1. diffusion of the Ir self-interstitial along the coincidence interface of IrAl(110) with Ta-terminated WC-type TaN(0001), 9:16 supercell match, relative rotation 5.9°, with the strain (-0.4% and -4.2%) applied to TaN: RPBE (remark: the same calculation in r2SCAN missed its lab check; an idealized interface) segregation energy referenced to the identical defect in bulk IrAl (negative values favor segregation) -3.42 eV
2. a-InGaZnO (In:Ga:Zn = 2:1:3), In atom (with a share of the trapped electrons; neighbours O at 2.07, 2.19, 2.24 and 2.34 Å; nearest metal In at 2.98 Å; 3.42 Å from the defect) at an O vacancy holding one H (charge -1; as H on metal; the missing O was bonded to 2 In and 1 Zn; nearest metals Zn at 1.8 Å, In at 2.1 Å, In at 2.3 Å, In at 3.3 Å and In at 3.4 Å): LAK ΔSCF on r²SCAN geometries (remark: not checked against measurements; a learned potential made the glass; metals trap two of the electrons, and in HSE06 such forms are almost never as stable as charge +1; includes a lasting rearrangement of the glass; without the cell's charged background, about 0.2 eV higher per unit of positive charge) In 3d BE shift vs. mean In BE of the defect-free film -0.42 eV